[r2SCAN+rVV10] SmIrSb in Pnma, (210) slab: work function = 3.7 eV
[time-dependent r2SCAN] holmium nickelate in Pnma: main peak position of the TDDFT energy-loss function = 37.5 eV
[r2SCAN] Zr2FeCo3 in R-3m: site magnetic moment (max.) = 2.63 μ_B, μ_0M_s = 0.71 T, abs(P(E_F)) = 7 %, magnetic energy difference ΔE = E_other − E_FM (lowest-energy other order) = 21 meV per magnetic atom
[r2SCAN] Nb5GaC2 in Immm: bulk modulus = 210 GPa
[r2SCAN] CeTh3O8 in R-3m: a-axis lattice thermal conductivity at 300 K (r2SCAN, phonon BTE) = 10.47 W/m-K, b-axis lattice thermal conductivity at 300 K from the Boltzmann transport equation with r2SCAN = 10.47 W/m-K, c-axis phonon thermal conductivity κ_ph at T = 300 K (Boltzmann transport equation, r²SCAN meta-GGA) = 9.32 W/m-K, Λ_50 at 300 K (phonon BTE, r2SCAN) = 22.8 nm, isotopically pure average lattice thermal conductivity at 300 K (r2SCAN, BTE) = 10.09 W/m-K, four-phonon (4ph) share of scattering among the phonons responsible for heat transport at 300 K from the Peierls–Boltzmann equation in r2SCAN = 3.8 %
[r2SCAN] Cu4MnTe4 in I-42m: V/N = 23 Å³ per atom
[r2SCAN] ScHf5Si4 in Amm2, (131) slab: surface energy σ = 2.0 J/m2
[r2SCAN+rVV10] lanthanum platinum borocarbide in I4/mmm: density ρ = 11.62 g/cc, formation energy with respect to competing phases = 12 meV/atom, atomisation energy per atom = 6.85 eV per atom, Fermi-level density of states = 0.33 per eV per atom